We ran r2SCAN+rVV10 shifted to the HSE06 gap on monoclinic Cs2KNbBr6 [C2/m] and found that its long-wavelength refractive index is 1.79, its high-frequency relative permittivity is 3.22, its index of refraction n for 589 nm light is 1.72, its double refraction at long wavelengths is 0.005, its 589 nm birefringence is 0.072 and its direct-transition absorption onset at α = 1 × 10⁴ cm⁻¹ is 1.75 eV.
When C19H11Cl2MnN3 [P-1] is calculated with r2SCAN+rVV10 shifted to the HSE06 gap, the long-wavelength refractive index is 1.93, the high-frequency relative permittivity is 3.73, the index of refraction n for 589 nm light is 2.03, the double refraction at long wavelengths is 0.584, the 589 nm birefringence is 0.701 and the direct-transition absorption onset at α = 1 × 10⁴ cm⁻¹ is 3.14 eV.
When TlAuSnS3 [P21/m] is calculated with r2SCAN+rVV10 shifted to the HSE06 gap, the long-wavelength refractive index is 2.87, the high-frequency relative permittivity is 8.23, the index of refraction n for 589 nm light is 3.44, the double refraction at long wavelengths is 0.159, the 589 nm birefringence is 0.391 and the direct-transition absorption onset at α = 1 × 10⁴ cm⁻¹ is 1.93 eV.
We ran r2SCAN shifted to the HSE06 gap on triclinic Li4Bi2O5 [P-1] and found that its long-wavelength refractive index is 2.10, its high-frequency relative permittivity is 4.43, its index of refraction n for 589 nm light is 2.20, its double refraction at long wavelengths is 0.111, its 589 nm birefringence is 0.132 and its constringence is 16.
When monoclinic Fr2UF7 [C2/c] is calculated with r2SCAN+U shifted to the HSE06 gap, the long-wavelength refractive index is 1.63, the high-frequency relative permittivity is 2.65, the index of refraction n for 589 nm light is 1.65, the double refraction at long wavelengths is 0.034, the 589 nm birefringence is 0.037 and the constringence is 49.
When triclinic C25H24AgN8O3P [P1] is calculated with r2SCAN+rVV10 shifted to the HSE06 gap, the long-wavelength refractive index is 1.76, the high-frequency relative permittivity is 3.08, the index of refraction n for 589 nm light is 1.80, the double refraction at long wavelengths is 0.083, the 589 nm birefringence is 0.087 and the constringence is 26.
When rhombohedral CsTl2TmCl6 [R3] is calculated with r2SCAN+rVV10 shifted to the HSE06 gap, the long-wavelength refractive index is 1.80, the high-frequency relative permittivity is 3.23, the index of refraction n for 589 nm light is 1.84, the double refraction at long wavelengths is 0.026, the 589 nm birefringence is 0.029 and the constringence is 29.
When monoclinic Sr6P2NCl3 [C2/m] is calculated with r2SCAN+rVV10 shifted to the HSE06 gap, the long-wavelength refractive index is 2.19, the high-frequency relative permittivity is 4.80, the index of refraction n for 589 nm light is 2.40, the double refraction at long wavelengths is 0.034, the 589 nm birefringence is 0.090 and the direct-transition absorption onset at α = 1 × 10⁴ cm⁻¹ is 2.49 eV.
We ran r2SCAN+U shifted to the HSE06 gap on triclinic Mn2FeGaO6 [P1] and found that its long-wavelength refractive index is 2.39, its high-frequency relative permittivity is 5.73, its index of refraction n for 589 nm light is 2.68, its double refraction at long wavelengths is 0.192, its 589 nm birefringence is 0.425 and its direct-transition absorption onset at α = 1 × 10⁴ cm⁻¹ is 1.82 eV.
We ran r2SCAN shifted to the HSE06 gap on trigonal CaSnTeO6 [P-31c] and found that its long-wavelength refractive index is 1.81, its high-frequency relative permittivity is 3.28, its index of refraction n for 589 nm light is 1.84, its double refraction at long wavelengths is 0.061, its 589 nm birefringence is 0.063 and its constringence is 46.
When monoclinic Na3Y2MoO6 [C2/m] is calculated with r2SCAN+U shifted to the HSE06 gap, the long-wavelength refractive index is 1.94, the high-frequency relative permittivity is 3.78, the index of refraction n for 589 nm light is 1.99, the double refraction at long wavelengths is 0.115, the 589 nm birefringence is 0.129 and the constringence is 26.
When trigonal CaBiTaO6 [P-31c] is calculated with r2SCAN shifted to the HSE06 gap, the long-wavelength refractive index is 2.08, the high-frequency relative permittivity is 4.34, the index of refraction n for 589 nm light is 2.17, the double refraction at long wavelengths is 0.234, the 589 nm birefringence is 0.281 and the constringence is 16.
We ran r2SCAN+rVV10 shifted to the HSE06 gap on monoclinic C4H4CdCl2N6 [C2/c] and found that its long-wavelength refractive index is 1.73, its high-frequency relative permittivity is 3.00, its index of refraction n for 589 nm light is 1.76, its double refraction at long wavelengths is 0.086, its 589 nm birefringence is 0.090 and its constringence is 40.
When orthorhombic Rb2NaZnCl5 [Cmc2_1] is calculated with r2SCAN+rVV10 shifted to the HSE06 gap, the long-wavelength refractive index is 1.63, the high-frequency relative permittivity is 2.65, the index of refraction n for 589 nm light is 1.65, the double refraction at long wavelengths is 0.010, the 589 nm birefringence is 0.011 and the constringence is 47.
When Bi2GeTe4 [R-3m] is calculated with r2SCAN+rVV10 shifted to the HSE06 gap, the long-wavelength refractive index is 5.46, the high-frequency relative permittivity is 29.8, the index of refraction n for 589 nm light is 6.51, the double refraction at long wavelengths is 0.251, the 589 nm birefringence is 1.084 and the direct-transition absorption onset at α = 1 × 10⁴ cm⁻¹ is 1.08 eV.
When trigonal TlLaSnBr6 [P-31c] is calculated with r2SCAN shifted to the HSE06 gap + spin-orbit coupling, the long-wavelength refractive index is 2.01, the high-frequency relative permittivity is 4.02, the index of refraction n for 589 nm light is 2.09, the double refraction at long wavelengths is 0.053, the 589 nm birefringence is 0.062 and the constringence is 16.